optB88-vdW//rev-vdW-DF2 gives CH₃CH₂OH* → CH₂CH₂OH* + H* on EtCp-precovered Rh(111) (1.9 EtCp/nm²) (in-plane cell area 1.57 nm²) (remark: the same calculation in rev-vdW-DF2 missed its lab check on clean surfaces' barriers; it binds differently on the clean surface; the clean surface's cell may differ in width) an ETS(covered) − ETS(clean), both relative to the gas phase of 0.25 eV.
RPBE//rev-vdW-DF2 predicts that (CH₃)₂NNH₂* → CH₃N(CH₂)NH₂* + H* on EtCp-precovered Mo(110) (2.3 EtCp/nm²) (in-plane cell area 1.75 nm²) (remark: the clean surface's cell may differ in width) has an ETS(covered) − ETS(clean), both relative to the gas phase of 2.11 eV.
r²SCAN+rVV10//rev-vdW-DF2 gives the reaction Ir(MeCp)(chd)* → Ir(cyclo[C(CH2)CHCHCHCH])(chd)* + H* on Ir(211) precovered with 5.5 H per nm² (1.82 nm² cell, chd: 1,3-cyclohexadiene) (remark: the same calculation in rev-vdW-DF2 missed its lab check on clean surfaces' barriers; it binds differently on the clean surface) an ETS(covered) − ETS(clean), both relative to the gas phase of 0.42 eV.
optB88-vdW//rev-vdW-DF2 gives the reaction Ru(C2H5)Cp(CO)2* → Ru(CH3CH)Cp(CO)2* + H* on Ru(10-15) precovered with 4.1 C2H5 per nm² (1.69 nm² cell) (remark: the same calculation in rev-vdW-DF2 missed its lab check on clean surfaces' barriers; it binds differently on the clean surface) an ETS(covered) − ETS(clean), both relative to the gas phase of 0.78 eV.